Calculated properties

Task: estimate the HSE06 result for Y substituting for Pd in L12 FePd3 [Pm-3m] (1 in 24) (remark: doubtful: it includes the strain energy of another functional's geometry).
Answer: ΔE_sub -1.55 eV